## rock salt SnS
r2SCAN results
ΔHf: -0.39 eV/atom
experimental value: SnS (Pnma): formation enthalpy -100 kJ/mol (298 K)